Computed values

orthorhombic Ta₂Ni₃S₈(010) surface (Pbam, no. 55), S termination above Ni and S, from the bulk band edges | r²SCAN | ionization energy 5.86 eV
BaCr10S16 (P-1), (010) surface, ending in 2 S over 2 Cr, from the bulk band edges | r²SCAN | ionization energy 6.77 eV